| crystal | symmetry | system | theory | remark | work function [eV] |
|---|---|---|---|---|---|
| VNb2Ti | F-43m, No. 216 | (110) slab, 9.0 Å film | AM05 | doubtful | 3.89 |